glassy phosphosilicate network of composition Si<sub>32</sub>P<sub>4</sub>O<sub>74</sub> with 0.125 P atoms per Si, reaction Si-O + HF → Si-F + H-O of one molecule with one Si-O bond, single 1.6 Å bond picked for low TS energy, attacked Si 4-fold coordinated by O, leaving O 2-fold coordinated by Si, bond angle at that O 147°; rev-vdW-DF2 on r²SCAN+rVV10 geometries (remark: the same calculation in r2SCAN+rVV10 missed its lab check on reaction energies; the glass is a bond-switching model; the molecule splits at another bond first); reaction energy (from the free gas and the empty glass, negative if favourable) 0.20 eV
bare ruthenium(0001), reaction IMe → C5H7N2* + H* (by C-H scission; IMe = 1,3-dimethylimidazol-2-ylidene), 1.01 nm² of surface per supercell; RPBE//r²SCAN+rVV10 (remark: not checked against measurements); reaction energy (from the separated reactants to the adsorbed products, with the surface annealed) -1.45 eV
the reaction CH3* → CH2* + H* on Si-terminated Mo3Si(110); RPBE//rev-vdW-DF2 (remark: not checked against measurements); reaction energy (each species adsorbed separately) 0.88 eV
bare tungsten(110), reaction Si2Cl6 → Si2Cl5* + Cl*, 1.13 nm² of surface per supercell; optB88-vdW//r²SCAN+rVV10 (remark: not checked against measurements); reaction energy (from the separated reactants to the adsorbed products) -3.51 eV